DFT results

Task: estimate the PBEsol result for Pt2SeS in Fmmm (-1.5% uniaxial strain along [100]) (remark: without LO-TO splitting).
Answer: maximum zone-center phonon frequency (no LO-TO splitting) 400 cm^-1

Task: estimate the PBEsol result for ordered CuIn0.75Ga0.25O2 in No. 164 (remark: without LO-TO splitting).
Answer: maximum zone-center phonon frequency (no LO-TO splitting) 714 cm^-1